First-principles data

At the r²SCAN+rVV10 shifted to the HSE06 gap level, H<sub>5</sub>As<sub>3</sub>O<sub>10</sub> in P-1 shows a 589 nm refractive index along an indicatrix axis inclined at 57° to b of 1.69, a refractive index at 589 nm at 30° to the c axis of 1.72 and a refractive index n at 30° from [100] (λ = 589 nm) of 1.76.
According to r²SCAN+rVV10 shifted to the HSE06 gap, CsTe<sub>4</sub> in P2<sub>1</sub>/c has a b-axis refractive index at 589 nm of 3.22, a refractive index n at 25° from [100] (λ = 589 nm) of 3.78 and a refractive index at 589 nm at 29° to the c axis of 5.22.
At the r²SCAN+rVV10 shifted to the HSE06 gap level, Cs<sub>2</sub>KNpCl<sub>6</sub> in R-3m shows an ordinary-ray index of refraction at a wavelength of 589 nm of 1.61 and a refractive index n<sub>c</sub> at 589 nm of 1.64.
According to r²SCAN+U shifted to the HSE06 gap, V(PO<sub>4</sub>)Cl in C2/c has a refractive index n at 25° from [100] (λ = 589 nm) of 1.99, a b-axis refractive index at 589 nm of 2.23 and a refractive index at 589 nm at 47° to the c axis of 2.29.